1. BaYb2NiO5 (space group Immm): r²SCAN+U calculated energy gap 0.3 eV
2. Sr2SiO4 (space group P21/m): DFT-r2SCAN (remark: has imaginary modes; without LO-TO splitting) maximum zone-center phonon frequency (no LO-TO splitting) 969 cm⁻¹